First-principles data

- tetragonal Al₂Cu₄MgSc (P4/mmm): r2SCAN (remark: metallic, and in good metals electrons carry most of the heat) bulk over shear modulus 2.14, longitudinal sound speed 5.73 km/s, transverse sound speed 3.07 km/s, mean sound speed 3.43 km/s, Debye temperature 421 K, minimum lattice thermal conductivity 1.1 W/(m K)
- orthorhombic C₄H₁₄GaN (Pnma): r2SCAN+rVV10 formation energy -0.2 eV/atom
- monoclinic InICl₂ (C2/m): r2SCAN r2SCAN gap without the coupling 2.81 eV
- monoclinic TaOI₂ (C2/m): r2SCAN + SOC valence spin splitting 0.00 meV, valence spin splitting coefficient α 0.00 eV Å, conduction spin splitting 0.00 meV, conduction spin splitting coefficient α 0.00 eV Å